Computed values

CuRu₂Y₃ [P4/mmm] by GGA-PBEsol → phonon-limited resistivity at 300 K 12.7 μΩ cm
Cr₃N₄Ti [Pm3̄m] by AM05 (remark: not the ground state; doubtful: it includes the strain energy of another functional's geometry) → formation energy -0.98 eV/atom